Formula; Symmetry; Theory; Calculated band-gap energy [eV]
Cu₁₆Gd₇O₃₂W; #5; r2SCAN+U; 0.43